crystal	case	method	remark	isotropic ¹⁷O hyperfine coupling a [MHz]	axial ¹⁷O hyperfine coupling b (A∥ = a + 2b) [MHz]
monoclinic HfO2	substitutional rhenium on the hafnium site (ReHf), charge +2, spin 1/2, about C1 symmetry, nucleus: O with 1 Re at 1.89 Å and 2 Hf at 2.20 to 2.26 Å, 1.89 Å from the atom with the most spin	r²SCAN on HSE06 geometries	in a test radical the isotropic part was over 25% off the all-electron value	-6.61	-9.87